| Compound | Symmetry | System | Theory | Remark | Result |
|---|---|---|---|---|---|
| monoclinic zirconia | P21/c, No. 14 | complex formed by a niobium-for-zirconium substitution and an yttrium-for-zirconium substitution (Nb_Zr–Y_Zr), charge +1, spin 1/2, about C1 symmetry, nucleus: Zr with 7 O at 2.03 to 2.34 Å, 2.17 Å from the atom with the most spin | PBEsol on HSE06 geometries | the isotropic part lacks core polarization | ⁹¹Zr anisotropic hyperfine coupling constant b (A∥ = a + 2b) 0.32 MHz |
| SiH2I2(ads) → SiHI2(ads) + H(ads) on Si-terminated RhSi(011), MnP structure with axes b < a < c, at an Cl precoverage of 8.8 nm⁻² | - | lateral cell area: 1.58 nm² | optB88-vdW//rev-vdW-DF2 | the same calculation in rev-vdW-DF2 missed its lab check on clean surfaces' barriers; any barrier to entering the layer is left out; no saddle, and the path may rise further | maximum energy along the proposed reaction path, relative to the gas-phase reactant -0.02 eV |
| vacancy-compensated Al-doped Hf0.5Zr0.5O2 in the antipolar Pbca structure, 12.5% Al on cation sites, 3.12% V_O on O sites | - | in-plane cell vectors of the polar phase's (001) plane scaled by +2% biaxial strain, own orientation of lowest energy, one special quasi-random Hf14Zr14Al4O62 cell | r²SCAN+rVV10 | not checked against measurements | pseudocubic short-axis length 4.895 angstrom; intermediate-length cell edge in the pseudocubic setting 5.096 angstrom; length of the longest pseudocubic cell edge 5.333 angstrom |
| amorphous Ga-Zn-O with Ga:Zn = 1:1 | - | O atom (bonded to 2 Ga and 1 Zn; 3.20 Å from the defect) at interstitial H (charge -1; as a hydroxyl; nearest metals Zn at 2.5 Å, Ga at 2.5 Å, Zn at 2.5 Å, Ga at 2.6 Å and Ga at 3.0 Å) | DFT-r2SCAN | such values missed their lab check; a learned potential made the glass; metals trap two of the electrons; includes a lasting rearrangement of the glass | C_Q(¹⁷O) 5.68 MHz; quadrupolar asymmetry parameter η_Q 0.24 |
| amorphous Al2O3 bearing 7.2 OH groups per square nanometer | - | C atom (in C2H6In; bonded to 3 H and In; C-In 2.14 Å) of the adsorbed product of the step O-H* + InMe3 → O-InMe2* + CH4, adsorbed at an areal density of 0.90/nm² | PBEsol ΔSCF on r²SCAN+rVV10 geometries | not checked against measurements; one small patch, and a learned potential made the glass; the surface is metastable, as it has a lower form; the product may have lower forms | ΔBE(C 1s) vs. C bonded to 3 H and In in InMe3(g) -0.60 eV |
| 4H-SiC | P63mc | O on C's site next to interstitial H, on the quasi-cubic site of C, net spin 1 μB at charge 0 and 0 μB at charge -1, in a metastable form at charge 0 | DD-r²SCAN | one vibration describes it poorly; such barriers missed their lab check, and real ones can be far lower | classical barrier for electron capture at charge state 0 (configuration-coordinate diagram) 0.68 eV |
| elementary step TiO(CH3CH(CH3)O)2* → CH3CH(CH3)O* + TiO(CH3CH(CH3)O)* on N/Ti-terminated TiN(100) | - | - | harmonic transition-state theory on rev-vdW-DF2 | this method missed its lab check on barriers | log10 of the forward rate constant in s⁻¹ at 200 °C -8.4; log10 of the forward rate constant in s⁻¹ at 300 °C -4.7; log10 of the forward rate constant in s⁻¹ at 400 °C -2.2; log10 of the reverse reaction rate per site in s⁻¹ at unit coverages and 300 °C 5.7 |
| the gas-phase protolysis SiH(CH3)2(OH) + H2O → SiH(CH3)(OH)2 + CH4 | - | - | ωB97M-V//ωB97X-D3(BJ) | - | Eckart tunneling coefficient of the highest-lying transition state at 100 °C 4.4; Eckart tunneling coefficient of the highest-lying transition state at 200 °C 2.3; Eckart tunneling coefficient of the highest-lying transition state at 300 °C 1.7; Eckart tunneling coefficient of the highest-lying transition state at 400 °C 1.5 |
| La replacing Hf near the interface of an amorphous HfO2 layer on amorphous InGaZn4O7 | - | a-HfO2 side, 0.8 Å from interface 1, site with 5 O nearest neighbors | HISS | one site in one model; shallow levels aren't counted | equilibrium charge state for E_F = E_VBM of a-InGaZn4O7 1 e; stable charge state at the CBM of amorphous InGaZn4O7 -1 e |
| the reactant complex of the gas-phase ligand exchange Ti(CH3)2CpCl + Al(CH3)3 → Ti(CH3)3Cp + Al(CH3)2Cl | - | singlet | ωB97X-D3(BJ) | - | S_rel (298 K, 1 bar, separated reactants as zero) -167.8 J/(mol K); Hirshfeld charge of the first reactant fragment 0.26 e |
| interstitial C near the interface of SiO2 with the ±c faces of 4H-SiC | - | 2.1 Å into the amorphous SiO2 from interface 1, the Si face, (0001), of 4H-SiC against SiO2, bonded to 1 O at charge +2, bonded to 1 H + 1 O + 1 Si at charge -1 | DFT-r2SCAN | one site in one model; the defect moves or rebonds away from this site; the same calculation in HSE06 missed its lab check | spacing of the (q/q−1) and (q+1/q) charge transition levels, U_eff = ε(q/q−1) − ε(q+1/q), at q = 0 2.98 eV |
| the aqueous cleavage of the Zr-O bond of Zr(OH)3-OZr(OH)3 (a cluster model of ZrO2) by HF2⁻ | - | 2 further explicit waters, etchant at 1 mol/L, a path on which the metal first binds the new group | r²SCAN-D4/SMD//B3LYP-D4 | this method missed its lab check; the metal has fewer neighbors than in many solids, so may react far more easily than its film; the metal may hold too few waters; ωB97M-V's barriers on metals are below measured ones; forms with a further bridge, which can be much lower, were left out | ΔG‡(25 °C, largest rise from reactants or any earlier minimum) 55.3 kJ/mol; log10(k_Eyring/s⁻¹) per bond at 25 °C with 1 mol/L etchant 3.1 |
| 10-cation-layer free-standing slab of F-43m zinc blende ZnO bounded by (110) faces | - | planes indexed in a 4.5 × 4.5 × 4.5 Å lattice, (2×2) surface mesh, loading of 3 H2O/58 Å² on each face | r²SCAN+rVV10 | not checked against measurements | E_rel (refs. bulk P63mc WZ and free H2O, 0 K) 45.8 meV per cation; bulk energy of the source polymorph relative to wurtzite (P63mc) 17.1 meV per cation |
| amorphous In-Zn-O with In:Zn = 2:1 | - | O atom (neighbours In at 2.01 Å (which has 4 O), In at 2.07 Å (6 O), In at 2.14 Å (5 O)), melt-quench model no. 2, without defects, 1 eV smearing, energy calibration from the experimental ZnO peak position | LAK with a full core hole on r²SCAN geometries | such values missed their lab check; a learned potential made the glass | rising-edge energy at 0.25 Mb in the O K-edge absorption spectrum 531.14 eV; O K-edge XAS intensity-weighted average energy (IWAE, 528–548 eV) 538.56 eV; O K-edge XAS peak position (1st of 4 peaks) 532.7 eV; energy of the 2nd of 4 maxima in the oxygen K-edge X-ray absorption spectrum 535.3 eV; photon energy at the 3rd of 4 O K-edge absorption maxima 536.7 eV; oxygen K-edge absorption peak energy (4th of 4 peaks) 539.4 eV |
| rupture of the Si–O bond in the Si(OH)2-O moiety of the Si(OH)2O(SiH2O)2 ring (a cluster mimicking strained SiO2) by H3PO4 in aqueous medium | - | explicit solvation by 3 further H2O, 1 mol dm⁻³ etchant, by an associative mechanism | ωB97M-V/SMD//B3LYP-D4 | this method missed its lab check | electronic energy of intermediate 1 (adduct) referenced to the infinitely separated reactants -19.4 kJ/mol |
| the reaction ScCp3* → Sc(cyclo[CCHCHCHCH])Cp2* + H* on Al/Sc-terminated Al3Sc(111) precovered with 10.3 Sc per nm² | - | 2.03 nm² cell | optB88-vdW//rev-vdW-DF2 | the same calculation in rev-vdW-DF2 missed its lab check on clean surfaces' barriers; the barrier may be far too high, as the top wasn't joined to the reactant; no saddle, as the path falls straight to the products; further bonds break past the saddle | maximum energy along the proposed reaction path, relative to the gas-phase reactant -3.63 eV |